We ran r²SCAN on Al1 Tb3 in Pm-3m and found that its density is 7.77 g/cm³ and its states at Fermi level is 0.96 per eV per atom.
When Hf1 O6 Sr1 Te1 in P312 is calculated with r²SCAN, the electronic permittivity is 3.34, the lowest optical vibration at Γ is 92 cm⁻¹, the highest vibration at Γ, with the longitudinal shift is 713 cm⁻¹, the mean frequency of the polar vibrations is 176 cm⁻¹ and the least principal static permittivity is 8.35.